## a-InGaZnO₄ (low density, 5.24 g/cc), O atom (of a hydroxyl; neighbours In at 2.14 Å (which has 6 O), In at 2.17 Å (5 O); H at 0.967 Å; 0.97 Å from the defect) at interstitial H (charge +1; as a hydroxyl; nearest metals In at 2.6 Å, In at 2.7 Å, Ga at 3.0 Å, Ga at 3.1 Å and Zn at 3.1 Å)
r2SCAN with a full core hole results
remark: such values missed their lab check; a learned potential made the glass
defect-induced shift of the same atom's O K-edge onset: 1.86 eV
shift of the intensity-weighted mean energy of the O K-edge absorption vs. the same atom with the defect absent: 0.65 eV